Calculated properties

Task: estimate the PBEsol on HSE06 geometries result for the titanium–hydrogen complex (Ti(Al)–H(i)) in aluminum nitride (charge +1, spin 1/2, about Cs symmetry, nucleus: Al with 4 N at 1.87 to 1.89 Å, 3.16 Å from the atom with the most spin, mean of 2 alike) (remark: this charge is never the stable one; the isotropic part lacks core polarization).
Answer: isotropic ²⁷Al hyperfine coupling a 14.8 MHz and axial ²⁷Al hyperfine coupling b (A∥ = a + 2b) 1.09 MHz